Computed values

[HSE06 ΔSCF on r2SCAN+rVV10 geometries] Si(100)-(2×1), with one H on each dimer atom, C atom (in C5H13O2Si; bonded to 2 H, C and Si) of the adsorbed product of the step Si-H* + Si(nPr)(OMe)3 → Si-Si(nPr)(OMe)2* + MeOH, coverage 0.85 per nm² (remark: its lab check passed, but had no case like this; the product may have lower forms): core-level C 1s binding energy (from the vacuum level of the adsorbate-free surface, calibrated to one measured line) = 288.87 eV
[RPBE//r2SCAN+rVV10] W(110), with half a layer of O in threefold hollows (2×1), etch step *W + *OH + HCl(g) → *W-Cl + H2O(g) (HCl turning OH into H2O; once the site has reacted with 1 HCl), lateral cell area of 1.13 nm² (remark: not checked against measurements; a lower path may exist): activation barrier (from the adsorbed state) = 0.35 eV, transition-state energy (relative to the separated reactants) = 0.26 eV, reverse barrier (from the adsorbed products) = 0.56 eV
[RPBE] diffusion of the Si self-interstitial along the coincidence interface of Si-terminated CoSi2(111) with Ta-terminated WC-type TaN(0001), 7:12 lattice match, 10.9° rotation, strains of -2.2% and -2.2% in TaN (remark: the same calculation in r2SCAN missed its lab check; an idealized interface; may depend on the cell's width; the defect's lowest form includes an antisite, and might come apart): migration barrier in the easiest direction minus the bulk's = -1.02 eV, migration barrier in the easiest direction minus the bulk's, plus the segregation energy = -1.96 eV
[HSE06 on r2SCAN+rVV10 geometries] a free-standing (100) film of 3 cation layers cut from polar orthorhombic (Pmn21) HfO2, indexed on a 3.4 × 5.1 × 3.8 Å cell, bare (remark: not checked against measurements; it may have no barrier to the lower form; only metastable; the k-mesh can miss a band edge): electron affinity (from the bulk band edge, mean of both faces) = 1.24 eV
[rev-vdW-DF2//r2SCAN+rVV10] methylated amorphous SiO₂ as a model for SiOCH, with 2.8 Si–CH₃ nm⁻² and 1.4 OH nm⁻², reaction O-[C3H9Si]* + Hf(NMe2)4 → O-Hf(NMe2)3* + [C3H9Si]NMe2 (Hf(NMe2)4 = tetrakis(dimethylamido)hafnium) at a full inhibitor layer of (dimethylamino)trimethylsilane (bound by SiMe3(NMe2) + H* → SiC3H9* + C2H7N; 0.7 per nm²), lateral cell area: 1.45 nm² (remark: not checked against measurements; an unconfirmed saddle; one patch of a glass that a learned potential made; the slab may have a lower form): transition-state energy (relative to the separated reactants) = 0.75 eV, activation barrier (from the adsorbed state) = 1.52 eV
[PBEsol] fcc Rh grain boundary (Σ21, symmetric tilt, plane (42̄1), rotation axis [112̄]) (remark: the same calculation in r2SCAN missed its lab check): grain boundary energy = 1.617 J/m²
[r²SCAN] amorphous GaZnO_x (Ga/Zn = 1/2), O atom (bonded to 1 Ga and 2 Zn at 1.79 to 2.01 Å), quenched sample no. 2, free of defects (remark: such values missed their lab check; a learned potential made the glass): quadrupole coupling C_Q of ¹⁷O = 4.95 MHz, field-gradient asymmetry η = 0.66
[r²SCAN] amorphous InGaZnO4 (cooled at 3 K/ps), Zn atom (neighbours O at 1.97, 2.05, 2.14 and 2.32 Å; H at 1.65 Å; nearest metal Zn at 2.70 Å; 1.65 Å from the defect) at interstitial H (charge -1; as H on metal; nearest metals Zn at 1.6 Å, Zn at 1.8 Å, Ga at 3.0 Å, Zn at 3.4 Å and Zn at 3.4 Å) (remark: such values missed their lab check; a learned potential made the glass; usually not the lowest form at this charge; includes a lasting rearrangement of the glass): quadrupole coupling C_Q of ⁶⁷Zn = 20.7 MHz, field-gradient asymmetry η = 0.67
[PBEsol] molybdenum (Mo) [Im3̄m], indium as a solute on the (110) face, stepped (5 4 1̄) surface without reconstruction, 11.5 Å terraces, steps parallel to [11̄1], one first-layer Mo at the bottom of the step replaced by In every 8.1 Å along the step (remark: converged only to about 0.04 eV): change in the work function from the clean surface's = 0.03 eV
[r2SCAN+rVV10] NH2 adsorbed on bare Ti(0001), coverage 0.84 per nm², intact (remark: the slab's magnetism is unchecked; the slab's magnetism is probably much exaggerated; at best metastable, as a reacted form is lower in r2SCAN+rVV10): deformation energy of the surface = 0.06 eV, deformation energy of the adsorbate = 0.01 eV, interaction energy of the deformed adsorbate and surface = -4.27 eV, nonlocal dispersion term of the adsorption energy = -0.14 eV, zero-point energy change on adsorption = 0.13 eV, highest harmonic wavenumber of the adsorbate = 3387 cm-1
[HISS] Si dangling bond with three Si back-bonds in the near-interface region of Si(001) covered by Al₂O₃, 0.5 Å into the Si from interface 2, the lower (001) face of Si against Al2O3, total charge 0, reaction: Si• + H2 → Si-H + H (remark: one path at one site in one model; the released atom ends up bonded, not free; the same calculation in HSE06 missed its lab check): forward barrier = 1.01 eV, reverse barrier = 1.04 eV, reaction energy (final less initial state) = -0.03 eV
[HISS] V_O defect in the interface region of a-SiO₂ on a-InGaZnO₄, 5.9 Å into the amorphous SiO2 from interface 2, total charge 0, reaction: Si-Si + a free H atom → Si• + H-Si, or a bridge of H (remark: one path at one site in one model; not checked against measurements): forward barrier = 0.08 eV
[r²SCAN] V2N [P-31m], Ru on N's site, the lowest of the inequivalent sites: Bader charge of Ru = -1.57 e, magnetic moment of Ru = 0.0 μB, relaxation volume = 13.8 Å³, shortest Ru-V distance = 2.16 Å
[r²SCAN] a-In–Ga–Zn–O with cation ratio In:Ga:Zn = 4:2:3, In atom (bonded to 5 O and 1 H; to 5 O without the defect; 2.25 Å from the defect) at an O vacancy holding two H (charge +2; as one H on metal and a hydroxyl; the missing O was bonded to 3 In; nearest metals In at 2.1 Å, In at 2.5 Å, Zn at 2.8 Å, In at 2.9 Å and Zn at 3.4 Å) (remark: not checked against measurements; a learned potential made the glass; without the cell's charged background, about 0.2 eV higher per unit of positive charge; with the core hole its sign may differ): initial-state In 1s binding-energy shift (relative to its element's mean in the defect-free film) = 0.80 eV, initial-state In 1s binding-energy shift (relative to the same atom without the defect) = 0.40 eV
[r2SCAN+rVV10] otherwise hydrogen-covered germanium (001)-(2×1) surface, reaction SiHCl3(g) → SiCl3* + H* (dissociative adsorption) at the two atoms of one dimer (bare Ge and bare Ge), 2.56 nm² slab cell: Si-Ge distance at the transition state (a bond that the reaction forms) = 2.87 Å, H-Ge distance at the transition state (a bond that the reaction forms) = 1.81 Å, Si-H distance at the transition state (a bond that the reaction breaks) = 1.59 Å, lower bound on the transition state's imaginary frequency = 97 cm-1
[PBE0-D3(BJ)] gas-phase reaction Zn(OEt)2 + H2S → Zn(OEt)(SH) + EtOH (remark: not checked against measurements): reaction enthalpy at 298 K = -63.6 kJ/mol, reaction entropy at 298 K and 1 bar = 31 J/(mol K)
[ωB97M-V//ωB97X-D3(BJ)] gas-phase DEA reaction GaH₂ + e⁻ → GaH⁻ + H (remark: not checked against measurements): thermochemical threshold energy at 0 K = 1.57 eV
[r²SCAN] HfAl [Cmcm], vacancy-mediated Hf self-diffusion jump, jump distance 4.27 Å, fractional displacement (0, 0, 1) (remark: not checked against measurements; another atom leaves its site on the way): energy barrier = 4.96 eV
[ωB97M-V//r2SCAN+rVV10] hydroxylated monoclinic ZrO₂ (1̄11) surface with a bridging OH density of 4.5 nm⁻², reaction Ru(tmm)(CO)3 → Ru(tmm)(CO)2* + CO (Ru(tmm)(CO)3 = tricarbonyl(trimethylenemethane)ruthenium) at a full inhibitor layer of aniline (bound by aniline + OH* → C6H6N* + H2O; 2.3 per nm²), less one molecule per cell,, lateral cell area: 1.33 nm² (remark: not checked against measurements; an unconfirmed saddle): transition-state energy (relative to the separated reactants) = 0.71 eV, activation barrier (from the adsorbed state) = 1.78 eV, shift of the transition-state energy by the inhibitor (inhibited less uninhibited surface, each at its best site) = 0.03 eV
[PBEsol] CuAl [C2/m], randomly distributed Cu_Al substitutional defects, concentration 24% on the aluminum sublattice, 12.0 per 100 sites overall (remark: a cell changed shape, which a film might not allow): root-mean-square displacement of the atoms from their lattice sites = 0.14 Å, largest principal strain against the perfect crystal at equal volume (in any cell, uncertain by up to 2 points) = 3.1 %
[r²SCAN] a-In–Ga–Zn–O with cation ratio In:Ga:Zn = 2:3:1, In atom (neighbours O at 2.01, 2.02, 2.11 and 2.16 Å; nearest metal Ga at 3.34 Å; 4.11 Å from the defect) at an O vacancy (charge +1; the missing O was bonded to 1 In and 2 Ga; nearest metals Ga at 1.7 Å, In at 2.1 Å, Ga at 2.3 Å, Ga at 3.2 Å and Ga at 3.7 Å) (remark: not checked against measurements; a learned potential made the glass; this method's Ga and In couplings were 30 to 70% too small in two measured radicals; the isotropic part lacks core polarization; this form is never the stable one in HSE06): isotropic ¹¹⁵In hyperfine coupling = 74.5 MHz, principal ¹¹⁵In hyperfine value (smallest in size) = 72.9 MHz, principal ¹¹⁵In hyperfine value (middle in size) = 73.4 MHz, principal ¹¹⁵In hyperfine value (largest in size) = 77.3 MHz
[HISS] sinoite (disilicon dinitride oxide), nitrogen vacancy defect (VN), M_tot = 0 μ_B at q = +1, M_tot = 1 μ_B at q = 0 (remark: the same atoms are lower as another defect; from an extrapolated curve; such barriers missed their lab check, and real ones can be far lower): classical capture barrier from the configuration-coordinate curves (electron capture at charge +1) = 1.01 eV
[HISS] interstitial H near the a-HfO₂/a-InGaZnO₄ interface, 6.8 Å into the amorphous InGaZnO4 from interface 1, bonded to 1 O at charge +1, bonded to 1 O at charge -1, Fermi level at the VBM of amorphous InGaZnO4, against H2 molecules (remark: one site in one model; not checked against measurements): formation energy (charge +1) = -3.94 eV
[scalar-relativistic r2SCAN] isolated neutral Te–Hf diatomic system, putative electronic ground state: highest occupied orbital energy (0.4 Å apart) = -3.29 eV, highest occupied orbital energy (0.45 Å apart) = -4.13 eV, highest occupied orbital energy (0.5 Å apart) = -4.26 eV, highest occupied orbital energy (0.6 Å apart) = -5.60 eV, highest occupied orbital energy (0.7 Å apart) = -5.53 eV, highest occupied orbital energy (0.8 Å apart) = -5.51 eV